First-principles data

formula, case, functional, remark, initial-state In 1s core-level binding energy shift relative to the In average in the defect-free film [eV], "In 1s binding energy shift without final-state effects, relative to the same atom in the absence of the defect [eV]"
amorphous InGaZnO4 of low density (5.53 g/cm³), "In atom (with a share of the trapped electrons; neighbours O at 2.04, 2.10, 2.29 and 2.37 Å; nearest metal Ga at 2.59 Å; 1.54 Å from the defect) at an O vacancy (charge 0; the missing O was bonded to 3 In and 1 Ga; nearest metals In at 1.5 Å, Ga at 1.8 Å, In at 2.6 Å, In at 2.7 Å and Ga at 3.2 Å)", r2SCAN, not checked against measurements; a learned potential made the glass; includes a lasting rearrangement of the glass; with the core hole its sign may differ, 0.46, 0.55